DFT results

At the DFT-PBEsol level, TaVNi₆ (space group Pmm2, no. 25) (superlattice with 1/1 periodicity) shows a heat of formation of -0.31 eV/atom.

According to SevenNet-l3i5 (machine-learned potential), Sc₄ZrTiO₂ (space group P3̄m1, no. 164) (superlattice with 2/2 periodicity) (remark: doubtful: it relaxed to a cell whose proportions differ from the given one's by over 8%) has a heat of formation of -1.24 eV/atom.

At the DFT-PBEsol level, ZrNb₂Mn (space group P4/mmm, no. 123) shows a heat of formation of 0.02 eV/atom.

At the BEEF-vdW level, V₄AlInC₂ (space group P3̄m1, no. 164) (superlattice with 2/2 periodicity) shows a heat of formation of -0.43 eV/atom.

At the PBEsol+D3(BJ) level, LaCeAu₂Sb₂Bi₂ (space group Pmm2, no. 25) (superlattice with 1/1 periodicity) (remark: doubtful: it includes the strain energy of another functional's geometry) shows a heat of formation of -0.71 eV/atom.

According to MACE-MPA-0 (machine-learned potential), Pd2CuNiIn4Bi2 (space group P3m1) (2 + 2 superlattice) has a heat of formation of -0.16 eV/atom.

According to DFT (LDA), A15 Ta₃Au (space group Pm3̄n, no. 223) (remark: doubtful: it includes the strain energy of another functional's geometry) has a heat of formation of -0.05 eV/atom.

According to DFT-PBEsol, K₂CAs₂ (space group C2/m, no. 12) has a heat of formation of 0.07 eV/atom.

At the mBEEF level, antiperovskite Sc3InN (space group Pm-3m) (remark: doubtful: it includes the strain energy of another functional's geometry) shows a heat of formation of -1.22 eV/atom.

According to MACE-MPA-0 (machine-learned potential), Ge₂SnPbC₂ (space group Pmm2, no. 25) (superlattice with 2/2 periodicity) (remark: doubtful: the cells may differ in a second way, such as a distortion that only some of them made, so their differences needn't come from the stated change) has a heat of formation of 0.71 eV/atom.

According to DFT-r2SCAN, SrFeCoP2 (space group I-4m2) has a heat of formation of -0.81 eV/atom.

At the DFT-PBEsol level, Sr6SeTeS4 (space group C2) shows a heat of formation of -2.07 eV/atom.

According to PET-OMat-S (machine-learned potential), Fe₄Pt₆CoNi (space group P4/mmm, no. 123) (superlattice with 2/2 periodicity) has a heat of formation of -0.19 eV/atom.

According to rVV10, ZrSnS₂TeSe (space group Pm, no. 6) (superlattice with 2/2 periodicity) has a heat of formation of -0.83 eV/atom.

According to DFT-r2SCAN, IrRhGe₂ (space group P2₁/c, no. 14) (superlattice with 2/2 periodicity) has a heat of formation of -0.45 eV/atom.

According to DFT-HSE06, CdZn₂SeTe₂ (space group C222, no. 21) has a heat of formation of -0.50 eV/atom.

At the TM level, CaPbCu4O6 (space group Pmm2) (1 + 1 superlattice) (remark: doubtful: it includes the strain energy of another functional's geometry) shows a heat of formation of -1.04 eV/atom.

According to DFT-r2SCAN, ScCu₂Ag₃ (space group Imm2, no. 44) has a heat of formation of -0.09 eV/atom.

According to r2SCAN+rVV10, Ir₂CoNi (space group I4̄m2, no. 119) has a heat of formation of 0.08 eV/atom.

At the DFT-r2SCAN level, Ti4CrWAl2Ga2 (space group P2/m) (2 + 2 superlattice) shows a heat of formation of -0.29 eV/atom.

At the DFT-HSE06 level, CsRb₃Pt₂Sb₄ (space group Amm2, no. 38) shows a heat of formation of -0.59 eV/atom.

At the PET-OMat-S (machine-learned potential) level, Hf₂CoNi (space group Amm2, no. 38) shows a heat of formation of -0.47 eV/atom.

At the PET-OMat-S (machine-learned potential) level, Nb2SeS (space group Pmm2) (3 + 3 superlattice) shows a heat of formation of -0.71 eV/atom.

According to PBEsol+D3(BJ)-ATM, Sr2Cu2AlGaN2 (space group P21/m) (2 + 2 superlattice) has a heat of formation of -0.54 eV/atom.